First-principles data

formula & symmetry & case & theory & remark & result & expt. \\
\hline
FeCuN & P4/nmm & at 12 GPa & GGA-PBEsol & - & lowest q = 0 optical phonon frequency ν_opt (minus sign if imaginary) 74.30 1/cm & - \\
Ga₄AlAs₃Sb₂ & R3m & +1.2% biaxial strain in the (10-10) plane & GGA-PBEsol & - & lowest q = 0 optical phonon frequency ν_opt (minus sign if imaginary) 36.29 1/cm & - \\
In₃B₂NAs₄ & R3m & - & r²SCAN & without LO-TO splitting & maximum zone-center phonon frequency (no LO-TO splitting) 632 1/cm & - \\
HfNi₂Ge & P6₃/mmc & - & r²SCAN & - & mean atomic volume 14 Å³/atom & - \\
Mn₃B₄ & Immm & - & r2SCAN+rVV10 & - & electronic DOS in a window of about ±0.4 eV centered on the Fermi energy 0.304 states/eV per atom; spin polarization near the Fermi level 2.75 %; highest spin magnetic moment among all atomic sites 2.503 Bohr magnetons & ordered moment 0.44 μB (orthorhombic, for Mn, 4.2 K, Mn II site) \\
Ba₂Pd₂Si₃Ge₃ & C2 & - & r²SCAN & - & electronic DOS in a window of about ±0.4 eV centered on the Fermi energy 0.339 states/eV per atom; GH 43.72 GPa; E_Hill 111.0 GPa; maximum zone-centre vibrational frequency of the computational cell 295.9 1/cm; mixing energy relative to BaPdSi₃ and BaPdGe₃ in the I4mm structure 7.060 meV atom⁻¹; isotropic Poisson ratio (VRH) 0.270 & - \\
ScAlGa & I4/mmm & - & WC & - & electronic DOS in a window of about ±0.2 eV centered on the Fermi energy 0.521 states/eV per atom & - \\
TaIrCo & P6₃/mmc & - & GGA-PBEsol & - & unit-cell parameter a 4.222 Å; c 5.302 Å; calculated density 17.54 g cm⁻³; mean nearest-neighbour distance 2.509 Å & - \\
β-selenium dioxide & Pmc2₁ & +1.6% biaxial strain in the (001) plane & rVV10 & - & lowest q = 0 optical phonon frequency ν_opt (minus sign if imaginary) 19.79 1/cm & - \\
Li2NaNbSe4 & I-42m & - & r²SCAN & doubtful: it relaxed to a cell whose proportions differ from the given one's by over 8% & formation enthalpy -1.1 eV/atom & - \\
YWN₃ & R3c & -1% uniaxial strain along [11-20] & r²SCAN & - & mean transverse strain ε_trans 0.453 % & - \\
Na2ScAsS4 & P2/m & - & GGA-PBEsol & - & bulk modulus B0 55 GPa & - \\